Calculations on ReBe22 [Fd-3m, cubic] with DFT (r2SCAN) yield a CIELAB lightness L* of 78, a CIELAB red-green coordinate a* of -4, a color parameter b* of 5 and a CIELAB chroma C* of 6.
Calculations on La2MgAg3Ga4 [P-4m2, tetragonal] with DFT (r2SCAN) yield a CIELAB lightness L* of 78, a CIELAB red-green coordinate a* of 2, a color parameter b* of 5 and a CIELAB chroma C* of 5.
Calculations on Sc2ZrAg6 [C2/m, monoclinic] with DFT (r2SCAN) yield a CIELAB lightness L* of 77, a CIELAB red-green coordinate a* of 0.00, a color parameter b* of 4 and a CIELAB chroma C* of 4.
Calculations on Nb2WGa2 [P4/mbm, tetragonal] with DFT (r2SCAN) yield a CIELAB lightness L* of 76, a CIELAB red-green coordinate a* of -1, a color parameter b* of 2 and a CIELAB chroma C* of 2.
With DFT (r2SCAN), we obtain for Er6Cu16Al7 [Fm-3m, cubic] a CIELAB lightness L* of 80, a CIELAB red-green coordinate a* of 3, a color parameter b* of 6 and a CIELAB chroma C* of 7.
With DFT (r2SCAN), we obtain for Ba2RhPt3Sn4 [P-4m2, tetragonal] a CIELAB lightness L* of 80, a CIELAB red-green coordinate a* of 0.00, a color parameter b* of 10 and a CIELAB chroma C* of 10.
With DFT (r2SCAN), we obtain for UPTe [I4/mmm, tetragonal] a CIELAB lightness L* of 71, a CIELAB red-green coordinate a* of 1, a color parameter b* of -2 and a CIELAB chroma C* of 3.
Calculations on Y3AgIn5 [P-62m, hexagonal] with DFT (r2SCAN) yield a CIELAB lightness L* of 77, a CIELAB red-green coordinate a* of 0.00, a color parameter b* of -4 and a CIELAB chroma C* of 4.